Simulation summary

inverse trirutile V2WO6
functional: r2SCAN+U
formation energy per atom: -2.4 eV per atom

Sr4As2O in I4/mmm
functional: AFQMC on cohesion (against r2SCAN+rVV10)
change in cohesive energy on going from DFT to auxiliary-field QMC: -0.29 eV per atom

MgGa2Se2S2 in R-3m
functional: r2SCAN+rVV10
magnetic moment: 0.0 μB/atom

K3Cr11S18 in C2/m
functional: r²SCAN
magnetic moment: 0.0 μB/atom

NbMo5 in Cmmm
functional: r2SCAN+DMFT at 600 K with a fixed double counting, paramagnetic
DMFT bandgap Eg in the PM phase: 0.0 eV
DMFT mass renormalization: 1.08
γ_DMFT per f.u.: 7.2 mJ/(mol K²)
DMFT instantaneous local magnetic moment: 1.74 μB
long-lived local magnetic moment (DMFT): 0.05 μB

B2 CaHg, (110) surface
functional: r²SCAN
surface energy per unit area: 0.7 J/m²

Ti3Al5 in Pmmm, (100) surface
functional: r²SCAN
surface energy per unit area: 1.9 J/m²

α-argentic fluoride in Pbca
functional: r²SCAN
formation energy per atom: -1.3 eV per atom
expt.: formation enthalpy -360 kJ/mol, or -1.244 eV/atom (298 K)